Task: estimate the LAK + defect scattering theory result for an O–vacancy defect pair (O<sub>i</sub>–V<sub>Al</sub>) in purple gold (AuAl<sub>2</sub>) (Fm-3m, #225) (remark: not checked against measurements; a host atom left its site as it relaxed; spin-orbit coupling would change it; only metastable, as the same atoms are lower as a pair).
Answer: Δρ<sub>0</sub>/c in the dilute limit 18.1 μΩ cm per at.%